Within r2SCAN+D3(BJ), C2H6Br5SeTa (Cmc21) is found to have a hole eff. mass (directional harmonic avg.) of 2.361 mₑ.